According to PET-OMat-S (machine-learned potential), monoclinic Ta2HfN3 (P2/m, No. 10) (remark: without LO-TO splitting) has a top optical phonon of 543 cm-1.
At the PBE level, triclinic ordered Si2.25Ge0.75N4 (P1, No. 1) (-1.5% (100) biaxial strain, out-of-plane dimension fixed) (remark: without LO-TO splitting) shows a top optical phonon of 1026 cm-1.